F at the Σ9 (114)[1-10] symmetric tilt grain boundary in bcc Mo, one solute atom per 0.84 nm² by DFT (r2SCAN) (remark: this method missed its lab check) => ΔE_seg for the most stable segregation site, bulk Mo substitutional reference (negative = attractive) -2.78 eV
F at the coincidence interface of Mo(110) with TiN(001), one solute atom per 0.84 nm², matched at 12:10 surface cells, rotated by 26.2°, TiN strained by -1.9% and -4.1% by DFT (r2SCAN) (remark: not checked against measurements; an idealized interface, with no sites tried inside the TiN) => ΔE_seg for the most stable segregation site, bulk Mo substitutional reference (negative = attractive) -3.24 eV
Ag at the coincidence interface of Mo(110) with Al-terminated α-Al2O3(0001), substituting on the most compressed Mo site, one solute atom per 0.77 nm², matched at 11:4 surface cells, rotated by 7.1°, Al2O3 strained by 2.4% and -3.9% by DFT (r2SCAN) (remark: not checked against measurements; an idealized interface, with no sites tried inside the Al2O3; the cell's two interfaces act on each other across the thin layer) => energy of the segregated solute minus that of the solute on a substitutional site in bulk Mo -0.44 eV
Re segregated to the coincidence interface between Mo(110) and Ru(0001), solute coverage 1 atom per 1.05 nm², 15:16 coincidence cell, 24.7° rotation, Ru strained 3% and 0.9% by RPBE (remark: not checked against measurements; an idealized interface, with no sites tried inside the Ru) => ΔE_seg for the most stable segregation site, bulk Mo substitutional reference (negative = attractive) -0.12 eV
Al segregated to the coincidence interface between Mo(110) and Si-terminated 3C-SiC(111), 1 solute per 0.84 nm², 6:5 surface unit cell match, twist angle 19.5°, SiC strain 2.3% and 0.2% by DFT (PBEsol) (remark: not checked against measurements; an idealized interface, with no sites tried inside the SiC) => ΔE_seg for the most stable segregation site, bulk Mo substitutional reference (negative = attractive) 0.11 eV